DFT results

Task: estimate the r2SCAN+U result for Ag1 Cl5 Pu1 Tl1 (space group C2/c, #15).
Answer: magnetic moment 0.62 μB/atom

Q: What does r²SCAN give for Co1 Sc1 Zn1 Zr1 (space group F-43m, #216)?
A: The magnetic moment is 0.15 μB/atom.

Task: estimate the r²SCAN result for Cu1 F6 Hf1 (space group C2/m, #12).
Answer: magnetic moment 0.00 μB/atom

Q: What does r²SCAN give for CaMn2Al9 (space group P6/mmm)?
A: The magnetic moment is 0.00 μB/atom.